Simulation summary

r2SCAN gives CuPt3Sc2Si4 (P-4m2) an occupation n_3p per Si atom of 3.0 and an occupied Si 3p band centre relative to E_F of -4.26 eV.